{"formula": "PbGa2O4", "sg": "Cc", "case": "under biaxial strain of -0.75% in the (001) plane", "xc": "LDA", "calculated direct gap Eg,dir [eV]": 3.404}